h-BN in P63/mmc, Si on B's site next to a vacancy of N, at the measured lattice, charge -1, spin 1/2, about C2 symmetry
functional: HSE
net spin on all the B atoms: 0.45 electrons
net spin on all the N atoms: 0.18 electrons
net spin on all the Si atoms: 0.38 electrons